Calculated properties

| Compound | Space group | Case | Theory | Remark | Result |
|---|---|---|---|---|---|
| AsBeK₄P | R3m | - | PET-OMat-S (machine-learned potential) | - | single-crystal elastic constant C44 4.67 GPa; isotropic Poisson ratio (VRH) 0.288; aggregate compressional wave velocity VP 3.784 km s⁻¹; isotropic aggregate VS 2.063 km s⁻¹; ΘD (elastic) 211.6 K |
| Al2S3 | I41md | - | MACE-MPA-0 (machine-learned potential) | - | single-crystal elastic constant C44 19.60 GPa; isotropic Poisson ratio (VRH) 0.266; aggregate compressional wave velocity VP 5.223 km s⁻¹; isotropic aggregate VS 2.950 km s⁻¹; ΘD (elastic) 336.9 K |
| BeHg₃S₄ | P-43m | - | PBEsol | - | single-crystal elastic constant C44 32.22 GPa; isotropic Poisson ratio (VRH) 0.348; aggregate compressional wave velocity VP 3.761 km s⁻¹; isotropic aggregate VS 1.815 km s⁻¹; ΘD (elastic) 216.5 K |
| Al₂C₄NbTi₅ | P3m1 | - | PET-OMAD-S (machine-learned potential) | - | single-crystal elastic constant C44 119.8 GPa; isotropic Poisson ratio (VRH) 0.203; aggregate compressional wave velocity VP 8.023 km s⁻¹; isotropic aggregate VS 4.896 km s⁻¹; ΘD (elastic) 692.9 K |
| KCuF6 | R-3 | - | PET-MAD-S 1.6 (machine-learned potential) | - | single-crystal elastic constant C44 4.62 GPa; isotropic Poisson ratio (VRH) 0.356; aggregate compressional wave velocity VP 3.214 km s⁻¹; isotropic aggregate VS 1.519 km s⁻¹; ΘD (elastic) 213.2 K |
| F₆KU | R-3 | - | HSE06 | doubtful | single-crystal elastic constant C44 4.16 GPa; isotropic Poisson ratio (VRH) 0.302; aggregate compressional wave velocity VP 1.856 km s⁻¹; isotropic aggregate VS 0.988 km s⁻¹; ΘD (elastic) 125.9 K |
| B₂PSb | I-42d | - | PET-MAD-S 1.6 (machine-learned potential) | - | single-crystal elastic constant C44 147.0 GPa; isotropic Poisson ratio (VRH) 0.165; theoretical Vickers hardness (Hv, empirical model) 18.00 GPa; aggregate compressional wave velocity VP 7.702 km s⁻¹; isotropic aggregate VS 4.879 km s⁻¹; ΘD (elastic) 656.0 K |
| AlFeRuTa | F-43m | - | HISS | - | single-crystal elastic constant C44 191.7 GPa; isotropic Poisson ratio (VRH) 0.219; aggregate compressional wave velocity VP 6.666 km s⁻¹; isotropic aggregate VS 3.997 km s⁻¹; ΘD (elastic) 553.2 K |
| ScCd2Zn | Fm-3m | on the lattice of ScAu2Zn | PBEsol | - | single-crystal elastic constant C44 72.22 GPa; isotropic Poisson ratio (VRH) 0.354 |
| Cr2MoAg12 | I4/m | - | PET-OMat-S (machine-learned potential) | - | single-crystal elastic constant C44 54.16 GPa; isotropic Poisson ratio (VRH) 0.327; aggregate compressional wave velocity VP 3.699 km s⁻¹; isotropic aggregate VS 1.875 km s⁻¹; ΘD (elastic) 241.2 K |
| CrSe₄V₄ | I4/m | - | PET-OMat-S (machine-learned potential) | - | single-crystal elastic constant C44 37.64 GPa; isotropic Poisson ratio (VRH) 0.254 |
| Ag₂Cl₆LiSb | R3 | - | PET-MAD-S 1.6 (machine-learned potential) | - | single-crystal elastic constant C44 8.84 GPa; isotropic Poisson ratio (VRH) 0.387; aggregate compressional wave velocity VP 3.207 km s⁻¹; isotropic aggregate VS 1.378 km s⁻¹; ΘD (elastic) 160.8 K |
| AlCuMg₂Se₄ | I-42m | - | PET-OMat-S (machine-learned potential) | - | single-crystal elastic constant C44 28.49 GPa; isotropic Poisson ratio (VRH) 0.320; aggregate compressional wave velocity VP 4.641 km s⁻¹; isotropic aggregate VS 2.390 km s⁻¹; ΘD (elastic) 274.5 K |
| ordered Mg₀.₂Cd₀.₄Hg₀.₄Se | I-4m2 | - | PET-OMAD-S (machine-learned potential) | - | single-crystal elastic constant C44 20.51 GPa; isotropic Poisson ratio (VRH) 0.374; aggregate compressional wave velocity VP 3.288 km s⁻¹; isotropic aggregate VS 1.473 km s⁻¹; ΘD (elastic) 162.9 K |
| CuMn₄V₅ | P4/mmm | - | MACE-MPA-0 (machine-learned potential) | - | single-crystal elastic constant C44 67.89 GPa; isotropic Poisson ratio (VRH) 0.339; aggregate compressional wave velocity VP 6.180 km s⁻¹; isotropic aggregate VS 3.048 km s⁻¹; ΘD (elastic) 443.9 K |
| EuLiP | P6₃/mmc | - | PET-OMat-S (machine-learned potential) | - | single-crystal elastic constant C44 42.90 GPa; isotropic Poisson ratio (VRH) 0.160; aggregate compressional wave velocity VP 4.427 km s⁻¹; isotropic aggregate VS 2.815 km s⁻¹; ΘD (elastic) 335.7 K |